DFT results

Task: estimate the DFT (PBEsol) result for Ba2SrP2O8 in R-3m.
Answer: theoretical energy gap 5.5 eV

Q: What does PBE+D4 give for NaBiO2 in C2/c (+1.5% uniaxial strain along [001], other dimensions held)?
A: The electron band mass is 0.38 mₑ.